Task: estimate the HSE12 result for CsCNSe (010) (Pnma) (thickness t = 15.9 Å).
Answer: computed bandgap 4.99 eV

Q: What does HSE06 hybrid DFT give for a neutral O interstitial defect in Ta10Ga6C (P-31m) (34-atom simulation cell)?
A: The D(E) averaged from about 0.4 eV below to about 0.4 eV above EF is 0.250 states/eV per atom.

Q: What does r²SCAN+D3(BJ)-ATM give for a C atom occupying a N lattice site (next to 4 Al) in Ga4Al3N3P4 (Cm) (1 in every 9 substituted)?
A: The substitutional energy is 2.30 eV.

Q: What does r2SCAN meta-GGA give for a neutral Cs vacancy in CsNiC2N2Cl (I4/mmm) (28-atom cell)?
A: The mean radial shift ⟨Δr⟩ of the defect's first neighbours (negative if inward) is -0.061 Å and the maximum host-atom displacement Δr_max is 0.240 Å.

Q: What does DFT (PBEsol) give for the (0001) surface of hexagonal TbH3O3 (P63/m) (8.8 Å film)?
A: The highest spin magnetic moment among all atomic sites is 5.910 Bohr magnetons.

Q: What does r2SCAN meta-GGA give for CaIr2In7 (100) (I4/mmm) (thickness t = 6.8 Å)?
A: The workfunction is 4.08 eV.

Task: estimate the r²SCAN+rVV10 result for neutral Sn on the Al site in SnAl2O4 (Ama2) (42-atom simulation cell).
Answer: computed highest occupied to lowest unoccupied eigenvalue gap 0.994 eV

Q: What does r2SCAN meta-GGA give for neutral Bi on the Mo site in MoBiO4 (Pnc2) (24-atom simulation cell)?
A: The mean radial shift ⟨Δr⟩ of the defect's first neighbours (negative if inward) is 0.257 Å and the maximum host-atom displacement Δr_max is 0.835 Å.

Q: What does DFT (PBEsol) give for CaPb2SnTe2S2 (P2/m)?
A: The bulk modulus B is 50 GPa.

Task: estimate the HSE06 hybrid DFT result for Zr3Ir (I-42m) (remark: doubtful: it includes the strain energy of another functional's geometry).
Answer: ΔEf -0.59 eV atom⁻¹

Q: What does r2SCAN meta-GGA give for a Cl atom occupying a F lattice site in Rb2ScAgF6 (I4/mmm) (1 in every 18 substituted)?
A: The a-axis length is 6.368 Å, the c lattice constant is 8.794 Å, the ⟨dNN⟩ at the dopant site is 2.441 Å and the volume change per atom is 3.825 %.

Task: estimate the DFT (PBEsol) result for Ba2PdSe (11-20) (R-3m) (thickness t = 9.1 Å).
Answer: IP 3.28 eV

Q: What does r2SCAN meta-GGA give for a Hf atom occupying a Sc lattice site (site 3 of 3) in Sc2Se3 (scandium sesquiselenide) (R-3) (1 in every 16 substituted) (remark: doubtful: the k-mesh, or the interpolation on it, may be too coarse)?
A: The a-axis length is 6.672 Å, the c lattice constant is 19.14 Å, the average distance from the impurity site to the 6 nearest atoms is 2.687 Å and the volume change per atom is -0.326 %.

Task: estimate the optB88-vdW result for HfTiVTa2C5 (Pm).
Answer: D(E) averaged from about 0.4 eV below to about 0.4 eV above EF 0.334 states/eV per atom

Task: estimate the vdW-DF2 result for MgLa3O (Pm-3m).
Answer: D(E) averaged from about 0.4 eV below to about 0.4 eV above EF 0.931 states/eV per atom

Task: estimate the MS1 result for the (101) surface of Nb2Pt (I4/mcm) (12.0 Å film) (remark: doubtful: it includes the strain energy of another functional's geometry).
Answer: specific surface energy 2.59 J m⁻²

Q: What does r²SCAN+D3(BJ) give for a neutral Zn-site vacancy (site 3 of 7) in MgZn7S7Te (P1) (32-atom simulation cell)?
A: The computed largest spacing between adjacent energy levels near the Fermi level is 0.913 eV and the computed highest occupied to lowest unoccupied eigenvalue gap is 0.913 eV.

Q: What does SCAN give for neutral Ru on the Nb site (14-fold site) in Nb3MoRu2 (P4/mmm) (24-site supercell, all Δμ = 0 relative to the elemental phases) (remark: doubtful: it includes the strain energy of another functional's geometry)?
A: The E_f is 1.19 eV.

Q: What does HSE06 hybrid DFT give for alpha″-Fe8N (101) (thickness t = 12.4 Å)?
A: The workfunction is 4.52 eV.

Task: estimate the r2SCAN meta-GGA result for NaMg2AlSe4 (I-42m).
Answer: computed smallest direct gap 3.253 eV

Q: What does DFT-LDA give for Hg substituting for Zn in Ti2ZnN (P63/mmc) (12.5% Hg)?
A: The D(E) averaged from about 0.4 eV below to about 0.4 eV above EF is 0.555 states/eV per atom.

Q: What does DFT-LDA give for a Pb atom occupying an Ag lattice site in 3R-silver gallate (1 in every 7 substituted) (remark: doubtful)?
A: The net spin magnetic moment per cell is 0.161 Bohr magnetons and the highest spin magnetic moment among all atomic sites is 0.027 Bohr magnetons.

Task: estimate the DFT (PBEsol) result for a neutral C vacancy (site 3 of 5) in Ti2Zr2MoC5 (R3m) (40-atom cell).
Answer: D(E) averaged from about 0.4 eV below to about 0.4 eV above EF 0.294 states/eV per atom

Q: What does DFT (PBEsol) give for ZrCu6Ga6 (Immm)?
A: The ΔEf is -0.30 eV atom⁻¹.